{"compound": "La2Pt9Ga16", "space_group": "#71", "method": "DFT (r2SCAN)", "energy of formation [eV/atom]": -0.8}
{"compound": "EuCd2Sb2", "space_group": "P-3m1", "method": "r2SCAN+rVV10", "nearest neighbours (Cd–Sb) [Å]": 2.87, "nearest neighbours (Eu–Sb) [Å]": 3.29}
{"compound": "MnPt6Ge", "space_group": "#123", "method": "DFT (r2SCAN)", "computed band gap with spin-orbit coupling [eV]": 0.00}
{"compound": "Ti4FeZn3", "space_group": "#123", "method": "DFT (r2SCAN)", "states at the Fermi level [per eV per atom]": 0.36}